Formula & System & Theory & Remark & Initial-state ΔBE(O 1s) vs. the O mean in the defect-free film [eV] & O 1s BE shift (initial state only, same atom, defective minus pristine) [eV] \\
\hline
indium gallium oxide (amorphous, 1 In per 1 Ga) & O atom (of a hydroxyl; neighbours In at 2.22 Å (which has 5 O), In at 2.23 Å (5 O), In at 2.23 Å (6 O); H at 1.019 Å; 1.02 Å from the defect) at interstitial H (charge +1; as a hydroxyl; nearest metals Ga at 2.4 Å, In at 2.6 Å, In at 2.6 Å, In at 2.7 Å and In at 2.9 Å) & r²SCAN & not checked against measurements; a learned potential made the glass; without the cell's charged background, about 0.2 eV higher per unit of positive charge; with the core hole its sign may differ & 1.06 & 1.50 \\
amorphous In-Ga oxide (In:Ga = 1:2) & O atom (bonded to 2 In and 1 Ga; 2.63 Å from the defect) at interstitial H (charge -1; as H on metal; nearest metals Ga at 1.8 Å, In at 2.0 Å, In at 2.1 Å, Ga at 3.0 Å and Ga at 3.6 Å) & r²SCAN & not checked against measurements; a learned potential made the glass; usually not the lowest form at this charge; without the cell's charged background, about 0.2 eV higher per unit of positive charge; with the core hole its sign may differ & -0.40 & -0.26 \\